crystal; symmetry; method; highest polar LO phonon frequency [cm^-1]
BeP2; C2/c; r2SCAN; 663
ordered BeGe0.5Si0.5P2; I-4; r2SCAN; 617
CaMgP2O7; P-1; r2SCAN; 1246
ZnAlON; Pca21; r2SCAN; 847
1111-type CaFeAsF; -; r²SCAN and PBEsol+U; 417
Tl5Se2Br; I4/mcm; r²SCAN and r²SCAN+rVV10; 134
GaS; R3m; r²SCAN and r²SCAN+rVV10; 366
Cs2CoCl4; Pnma; r²SCAN+U+rVV10 and HSE06; 338
AuCrGeSe3; Cmcm; r²SCAN and PBEsol+U; 275
BiSbTe3; R3m; r²SCAN and r²SCAN+rVV10; 166
AgBiS2; R-3m; r2SCAN; 235
BaTiO3; P21/m; r2SCAN; 866
CaMg2As2; P-3m1; r2SCAN; 313
CeSiBO5; P31; r²SCAN+U and HSE06; 1146
LiCaSb; Pnma; r2SCAN; 361
Mn3Cr2Si3O12; Ia-3d; r²SCAN+U and HSE06; 1002
InGeTe3; R-3; r²SCAN and r²SCAN+rVV10; 240
KMoP2O7; P21/c; r²SCAN+U and HSE06; 1279
CaV2O6; C2/m; r2SCAN; 984
WSe6ICl6; P-1; r²SCAN+U+rVV10 and HSE06; 339
NiSn2F6; C2/c; r²SCAN+U and HSE06; 521
LaSF; P63/mmc; r2SCAN; 403
Sr4HfZr3O12; P-1; r2SCAN; 708
TaAsO4; P-1; r2SCAN; 944